Computed values

DFT-r2SCAN predicts that Ba$_2$Am(BO$_3$)$_2$ (C2/m) has a N_5d(E$_F$) of Ba in states/(eV·Ba atom) of 0.014, a N_6d(E$_F$) of Am in states/(eV·Am atom) of 0.013, a N_5f(E$_F$) of Am in states/(eV·Am atom) of 0.78, a N_2p(E$_F$) of B in states/(eV·B atom) of 0.002 and a N_2p(E$_F$) of O in states/(eV·O atom) of 0.008.